DFT results

According to WC, cubic ZnPd3 (space group Pm-3m) (biaxial ε∥ = -0.75%, (001) plane) has a calculated energy band gap of 0.00 eV.